Computed values

compound	symmetry	system	functional	remark	work function [eV]	measured
Pd2Si (palladium silicide)	#225	(110) surface, 12.0 Å thin film	vdW-DF3-opt2	-	5.1	Pd2Si (P-62m): work function = 5.1 eV
Mg2Sn5(100)	#127	10.4 Å thin film	DFT (PBEsol)	-	4.1	-
Ca3Pd2Ag	P4/mmm	(110) surface, 10.0 Å film	HISS	-	3.0	-
Al4Cu2Fe(101)	#139	11.5 Å thin film	DFT-LDA	-	4.6	-
AlMgY4Zn2(10-10)	#166	4.4 Å thin film	HSEsol	-	3.3	-
Ti4Nb4Zn	I4/mmm	(100) surface, 14.0 Å film	r²SCAN+rVV10	-	3.6	-
CuScY(110)	#107	14.1 Å thin film	BLYP	-	2.7	-
Hf4NO(110)	#14	9.3 Å thin film	mBEEF	-	3.2	-
WAl	Fd-3m	(110) surface, 8.8 Å film	r²SCAN+rVV10	-	4.8	-
Pt2Sn(100)	#139	3.9 Å thin film	r2SCAN meta-GGA	-	4.9	-
BaPb3	-	slab model of the (0001) surface, t ≈ 14 Å, outermost Pb atoms replaced with Sn	HSE06 hybrid DFT	-	3.3	-
CaGa3Zn	-	slab model of the (100) surface, with a thickness of about 8 Å	DFT-LDA	-	3.9	-
CuPd2Sc(100)	#139	4.0 Å thin film	r2SCAN meta-GGA	-	4.0	-
Ga5Mn2Ti(100)	#139	5.7 Å thin film	vdW-DF-C09	-	4.4	-
Nb8Ni(100)	#139	4.8 Å thin film	HSE06 hybrid DFT	-	3.7	-
AlOTi3(110)	#63	5.8 Å thin film	DFT (PBEsol)	-	3.6	-
AgCuHfIn(110)	#216	13.8 Å thin film	r²SCAN+SOC	doubtful: the cells may differ in a second way, such as a distortion that only some of them made, so their differences needn't come from the stated change	4.3	-
Co3La3Sb(0001)	#176	10.6 Å thin film	HSE06 hybrid DFT	doubtful	2.9	-
Te4W3(0001)	#148	7.8 Å thin film	DFT (PBEsol)	doubtful	4.5	-
NbTa2(100)	#139	8.2 Å thin film	DFT (PBEsol)	-	3.8	-
AsNZr2	-	slab model of the (110) surface, ~8 Å thick ({100} of the parent cubic lattice), outermost As replaced by P	AM05	-	3.2	-
FeCo5	P-62m	(10-10) surface, 7.4 Å film	DFT (PBEsol)	-	4.5	-
Al2As3B	-	slab model of the (010) surface, ≈11-Å-thick layer with the outermost As substituted by Sb, indices in the ordered crystal's lattice basis	HSE12s	doubtful: this k-mesh is coarse for a metal	3.9	-
Ba2GeNi(11-20)	#160	4.3 Å thin film	mTASK	doubtful	1.6	-